First-principles data

| compound | case | method | remark | E_form (EF at midgap) [eV] | most stable charge state with the Fermi level at midgap [e] |
|---|---|---|---|---|---|
| 3C-silicon carbide | La replacing Si, with the pure elements as reservoirs | r2SCAN with HSE06 band edges | not converged with the cell's size; not checked against measurements | 6.27 | 0.00 |